{"compound": "TiO2-II", "space_group": "Pbcn", "method": "LDA", "remark": "doubtful: it includes the strain energy of another functional's geometry", "ΔEf [eV/atom]": -3.4, "experiment": "TiO2 (phase not stated): formation enthalpy = -218 kcal/mol (298 K)"}
{"compound": "CdSn2Se2Te", "space_group": "C2", "system": "C2 order with 50% unlike pairs", "method": "PET-OMat-S (machine-learned potential)", "ΔEf [eV/atom]": -0.4}